Simulation summary

[B3LYP-D4/C-PCM with no outer waters] aqueous [Ni(HO2)3(H2O)3]⁻, octahedral, triplet, ligand bound by 3 O, protonated at O ×3; ligand, in any protonation state: peroxide: shortest bond length from Ni to the ligand's O = 2.039 Å, longest bond length from Ni to the ligand's O = 2.048 Å, shortest bond length from Ni to water = 2.139 Å, longest bond length from Ni to water = 2.187 Å